Simulation summary

Li2Mn2O5 (space group C2/m) was studied in r2SCAN+U, where its computed smallest direct band-gap energy Eg,dir equals 2.26 eV.